DFT results

At the DFT (PBEsol) level, Nb3Zr [P2/m] shows an average Zr-site bond length (14 nearest neighbors) of 3.083 Å.

According to DFT (PBEsol), Ge2NiSi2Zr [C2] has an average Zr-site bond length (14 nearest neighbors) of 2.907 Å.